Mg2SeS [Cm] was studied in PET-MAD-S 1.6 (machine-learned potential), where its elastic Debye temperature equals 299.7 K.
Within MACE-MPA-0+D3(BJ) (machine-learned potential), monoclinic ordered Y3Ta0.5Nb0.5O7 [C2/m] is found to have an elastic Debye temperature of 545.9 K.
orthorhombic In2AlAs2Sb [Imm2] was studied in SevenNet-0 (machine-learned potential), where its elastic Debye temperature equals 202.8 K.
tetragonal ordered CsI0.5Br0.5 [P4/mmm] was studied in PET-OMat-S (machine-learned potential), where its elastic Debye temperature equals 95.71 K.
Si5C3SnGe [Cm] was studied in MACE-MPA-0 (machine-learned potential), where its elastic Debye temperature equals 444.2 K.
Within MACE-MPA-0 (machine-learned potential), monoclinic YScSi2O7 [C2] is found to have an elastic Debye temperature of 598.9 K.
Within PET-MAD-S 1.6 (machine-learned potential), rhombohedral Sr2PbAl3Ge3H3 [R3] is found to have an elastic Debye temperature of 309.2 K.
Within LDA, orthorhombic HfZrC (hafnium zirconium carbide) [Pmn21] is found to have an elastic Debye temperature of 398.5 K.
Within MACE-MPA-0 (machine-learned potential), cubic SrPbTi2O6 (strontium lead titanium oxide) [Fm-3m] is found to have an elastic Debye temperature of 551.6 K.
cubic ordered Ba0.5Ca0.5SnO3 [Fm-3m] was studied in rigid-ion Morse (force field), where its elastic Debye temperature equals 535.4 K.
triclinic intermetallic ZnIn3Al6 [P1] was studied in MACE-MPA-0 (machine-learned potential), where its elastic Debye temperature equals 169.5 K.
Si3Ge [P-4m2] was studied in PET-OMat-S (machine-learned potential), where its elastic Debye temperature equals 514.3 K.
Within MACE-MPA-0 (machine-learned potential), monoclinic hafnium germanate [C2/m] is found to have an elastic Debye temperature of 295.3 K.
monoclinic Cd2YBiO4Br2 [Pm] was studied in PBEsol, where its elastic Debye temperature equals 191.8 K.
Sc2YInO6 [R3] was studied in r2SCAN, where its elastic Debye temperature equals 539.1 K.
Within PET-OMat-S (machine-learned potential), rhombohedral LiCo3Fe3Si3Ge [R3m] is found to have an elastic Debye temperature of 507.6 K.
Within MACE-MPA-0 (machine-learned potential), rhombohedral Li2Sr6SbAsO12 [R-3] is found to have an elastic Debye temperature of 441.0 K.
In3PAs2 [Imm2] was studied in PBEsol (remark: doubtful), where its elastic Debye temperature equals 244.9 K.
CsLiAu2S2 [C2/m] was studied in PET-OMat-S (machine-learned potential), where its elastic Debye temperature equals 101.0 K.
monoclinic B12GeC2 [Cm] was studied in MACE-MPA-0 (machine-learned potential), where its elastic Debye temperature equals 1062 K.
L12 Cu3Ag [Pm-3m] was studied in PET-MAD-S 1.6 (machine-learned potential), where its elastic Debye temperature equals 308.9 K.
orthorhombic ordered In0.5Ga0.5As0.75Sb0.25 [Amm2] was studied in LDA, where its elastic Debye temperature equals 262.3 K.
monoclinic ordered In0.5GaAl0.5O3 [Cm] was studied in SevenNet-0 (machine-learned potential), where its elastic Debye temperature equals 479.0 K.
hexagonal LaYCl6 (lanthanum yttrium chloride) [P-6] was studied in PET-OMat-S+D3(BJ) (machine-learned potential), where its elastic Debye temperature equals 265.2 K.